Crystal & Space group & System & Theory & Remark & Result \\
\hline
AuAl & P2_1/m, monoclinic & chlorine displaced off-center from the gold lattice site, the 2e Au site whose nearest neighbor is Al at 2.59 Å, cell with β = 92° & DFT-r2SCAN & not checked against measurements & relative formation energy of Cl (most stable site = 0) under extreme Au-rich conditions, at which a native defect forms at no energy cost 0.17 eV; relative formation energy of Cl (most stable site = 0) under extreme Al-rich conditions, at which a native defect forms at no energy cost 0.17 eV; defect formation energy relative to the lowest-energy Cl site, with chemical potentials halfway between their extremes 0.17 eV \\
clean w-ZnO(10-10) & - & etch step CH3F(g) → CH3 (on 1 O) + F (on 2 Zn) (CH3F breaking its C-F bond), 1.34 nm² cell & transition-state theory on HSE06-D3(BJ)//r2SCAN+rVV10 & not checked against measurements & log10 reaction rate (s⁻¹ per free site, from gas, 1 Torr, 25 °C) -23.2; log10 reaction rate (s⁻¹ per free site, from gas, 1 Torr, 250 °C) -12.1; log10 reaction rate (s⁻¹ per free site, from gas, 1 Torr, 600 °C) -5.9; log10(k/s⁻¹) for barrier crossing from the adsorbed state at 25 °C -21.5; log10(k/s⁻¹) for barrier crossing from the adsorbed state at 250 °C -7.1; log10(k/s⁻¹) for barrier crossing from the adsorbed state at 600 °C 0.6 \\
Si-alloyed anatase TiO2 with 1 Si on the Ti sublattice per 16 formula units & - & stress-free, space group P-4m2, the ideal anatase cell's axes a ≤ b, single domain at 0 K and fixed strain & DFT-PBEsol & the same calculation in r2SCAN+rVV10 missed its lab check & ΔD/(ε_0 ΔE) along b between E = ±1 MV/cm 53.3; induced dipole moment per unit volume along b in a 1 MV/cm field 4.63 μC/cm2; energy storage density at 1 MV/cm along b 2.30 J/cm³ \\
slab model of the orthorhombic Pca21 Hf0.5Zr0.5O2 (011) surface (free-standing, 8 cation layers) & - & polar axis c, Hf and Zr in alternate planes, with 2 × (OH⁻ added on the positive face and H⁺ added on the negative face) per 37 Å² cell & LDA on r2SCAN+rVV10 geometries & not checked against measurements; sensitive to the arrangement of H & ΔE_vac (P+ surface minus P− surface) 0.80 eV \\